DFT results

GdAg3Te3 [R-3] by r2SCAN+rVV10 -> formation energy -0.64 eV per atom
orthorhombic B4 Ni1 Rh4 Y2 [Fmmm, orthorhombic] by r²SCAN -> density 8.05 g/cm³, energy above competing phases 25 meV/atom, cohesive energy 6.12 eV/atom, states at Fermi level 0.37 per eV per atom
orthorhombic Au4 Pd3 [Immm, orthorhombic] by r2SCAN+rVV10 -> net magnetic moment 0.00 μB per atom
orthorhombic Hf1 N3 Ta1 [Pnma, orthorhombic] by HSE -> volume 10.5 Å³ per atom